KInTe<sub>2</sub>(110) (I4/mcm) on TiS<sub>2</sub>(0001) (P-3m1) by r2SCAN+rVV10 with HSE06 band edges → valence offset (film less substrate) 0.168 eV, conduction offset (film less substrate) 1.16 eV